formula  space group  case  method  remark  result
BeTiN2  #14  -  r2SCANh  -  E_f -1.4 eV per atom
NaEuGdF6  #143  -  DFT-PBE  -  ρ_calc 5.92 g/cc; formation energy with respect to competing phases -22 meV per atom; cohesive energy per atom 5.22 eV per atom
ScAsTe  #129  -  DFT-PBE  -  E_f -1.0 eV per atom
chromous oxide  #131  double counting: following, kelvin: 600  PBEsol+DMFT at 600 K, paramagnetic  -  calculated paramagnetic-phase band gap from dynamical mean-field theory 1.3 eV; largest long-time local moment (z component, paramagnetic DMFT) 3.8 Bohr magnetons; max. local √⟨m_z²⟩ (DMFT) 3.87 Bohr magnetons
BaSmAuSe3  #63  -  DFT-PBE  4f moments left out  net spin moment 0.0 Bohr magnetons per atom
OsTa2S2  #139  -  r2SCAN+rVV10  -  ρ_calc 12.35 g/cc; formation energy with respect to competing phases 334 meV per atom; cohesive energy per atom 6.88 eV per atom; density of states at the Fermi level 0.77 per eV per atom
CsCrBr2Cl  #60  -  r2SCAN+rVV10  -  ρ_calc 4.17 g/cc; formation energy with respect to competing phases -2 meV per atom; cohesive energy per atom 3.37 eV per atom
RbCuCoS2  I-4m2  -  DFT-r2SCAN  -  E_f -0.8 eV per atom